{"compound": "a Si dangling bond (backed by three O) near the interface of SiO2 on Si(001) (model 3)", "system": "3.6 Å into the amorphous SiO2 from interface 2, total charge 0, reaction: Si• + NH3 → Si-NH2 + H", "method": "r²SCAN + transition-state theory with a kT/h prefactor", "remark": "one path at one site in one model; the bonds that change differ from those named; the products have a lower arrangement; not checked against measurements", "log10 of the ZPE-corrected reverse rate constant in s⁻¹ at 125 °C": 9.4, "log10 of the ZPE-corrected reverse rate constant in s⁻¹ at 400 °C": 11.1}